Calculated properties

| Crystal | Symmetry | experiment | Method | E_f [eV atom⁻¹] |
|---|---|---|---|---|
| AlTaO4 (aluminum orthotantalate) | I41md | - | r²SCAN | -3.2 |
| Fe2(TeO3)3 (ferric tellurite) | Pnma | - | r²SCAN+U | -1.4 |
| NaPdInF6 | P-31c | - | r²SCAN | -2.4 |
| Rb2Mg3NpF12 | R-3m | - | r²SCAN+U | -3.7 |
| CrPuO3 | Pnma | - | r²SCAN+U | -3.0 |
| ScNbRu2 | P4/mmm | - | r²SCAN | -0.6 |
| Sr8MgCu2 | C2/m | - | r²SCAN | 0.1 |
| La8ZnIn3 | Cmc21 | - | r²SCAN | -0.4 |
| Na5OsO4N | Cmcm | - | r²SCAN | -1.3 |
| Rb2NaBiBr6 | P21/c | - | r²SCAN+rVV10 | -1.5 |
| ScTa4S8 | P63/mmc | - | r²SCAN | -1.5 |
| HfRhPtZn | F-43m | - | r²SCAN | -0.9 |
| ScAuAl2 | Cmcm | - | r²SCAN | -0.7 |
| Tl2Pd2O7 | Fd-3m | - | r²SCAN | -0.7 |
| EuNiAtO6 | P312 | - | r²SCAN+U | -1.4 |
| disodium sulfate-III | - | formation enthalpy = -330.9 kcal/mol (III, 298 K) | r²SCAN | -2.0 |
| HfCuAs2 | P4/nmm | - | r²SCAN | -0.6 |
| Mn(PO4)F | P21/c | - | r²SCAN+U | -2.2 |
| Ti2MnGe2 | P4/mbm | - | r²SCAN | -0.6 |
| Co2Pd2Pt5 | P-1 | - | r²SCAN | -0.1 |
| NiAl2Si | Pnma | - | r²SCAN | -0.3 |
| SrAu2Ga | Pnma | - | r²SCAN | -0.7 |
| Ta3Mo(PO4)6 | R3 | - | r²SCAN+U | -2.7 |
| Cu3Ge (tricopper germanide) | Fm-3m | - | r²SCAN | 0.1 |
| SrYPt4 | F-43m | - | r²SCAN | -1.0 |
| Mn2Pd8As | Immm | - | r²SCAN | -0.4 |
| NaSn5Br12 | C2/m | - | r²SCAN+rVV10 | -0.9 |
| NaMn(SCN)3·3H2O | P-3 | - | r²SCAN+rVV10 | -0.6 |
| Sc4FeSb | C2/c | - | r²SCAN | -0.4 |
| Ba2CuReO6 | R-3m | - | r²SCAN | -2.3 |
| Sr3Cu4Zn2 | C2/m | - | r²SCAN | -0.1 |
| Ca2IrZn6 | P-3m1 | - | r²SCAN | -0.3 |